Calculated properties

Q: What does HSE06 give for CaZn2TeO6 (R3)?
A: The electronic contribution to the dielectric constant is 3.60, the refractive index n is 1.90, the linear birefringence is 0.038, the sub-gap reflectivity R is 0.096 and the electronic polarizability α_e is 13.1 Å³ per formula unit.

Task: estimate the r²SCAN result for CrLaO4F (C2/m, no. 12).
Answer: vibrational Helmholtz free energy at 50 K 66 meV/atom, vibrational Helmholtz free energy at 100 K 63 meV/atom, vibrational Helmholtz free energy at 200 K 50 meV/atom, vibrational Helmholtz free energy at 298 K 28 meV/atom, vibrational Helmholtz free energy at 600 K -73 meV/atom and vibrational Helmholtz free energy at 1000 K -263 meV/atom

Task: estimate the HSE06 + spin-orbit coupling result for CdCuAgGeSe4 (I-4, no. 82).
Answer: ratio of electrical conductivity to relaxation time at 600 K without doping 0.0021 ×10¹⁸ per Ω m s and ratio of electrical conductivity to relaxation time at 900 K without doping 0.048 ×10¹⁸ per Ω m s

Q: What does HSE06 give for CoS2O8 (C2/m, no. 12)?
A: The electronic contribution to the dielectric constant is 4.01, the refractive index n is 2.00, the linear birefringence is 0.933, the sub-gap reflectivity R is 0.112 and the electronic polarizability α_e is 16.0 Å³ per formula unit.